Calculated properties

TASK run on oxygen vacancy with 2 incorporated hydrogen atoms near the interface of amorphous HfO2 on amorphous SiO2, 5.5 Å into the amorphous HfO2 from interface 1 (remark: one site in one model; a metastable level in HSE06; the same calculation in HSE06 missed its lab check) finished: ε(+2/+1) − E_VBM, a-HfO2 = 4.51 eV, ε(+1/0) − E_VBM, a-HfO2 = 1.95 eV